MoZn [I4/mmm], -2% (100) biaxial strain by HSE06 -> density of states within about 0.2 eV of the Fermi level 0.249 states/eV per atom, energy relative to the unstrained cell 13.07 meV/atom, mean in-plane stress, positive in tension -7.347 GPa
Nb5Se4 [I4/m] by PET-OMat-S (machine-learned potential) -> volume 19.2 Å³/atom
Ga2TeS [P-3m1], -1.6% uniaxial strain along [1-100] by r2SCAN+D3(BJ) -> calculated band gap 0.17 eV
HfTiZr4Sn4 [P4/m] by rVV10 -> density of states within about 0.2 eV of the Fermi level 0.937 states/eV per atom